| crystal | space group | case | method | result |
|---|---|---|---|---|
| orthorhombic Si$_{9}$C (100) | Imm2 | 5.5 Å slab | DFT (PBEsol) | work function φ 4.38 eV |
| β-AlGaO$_{3}$ | C2/m | - | DFT (PBE) | cell volume per atom 10.4 A^3/atom |